First-principles data

InLi2Pd [F-43m] was studied in LAK (remark: not checked against measurements), where its product of bulk resistivity and electron mean free path, ρ₀λ, for constant mean free path equals 8.94 ×10⁻¹⁶ Ω m².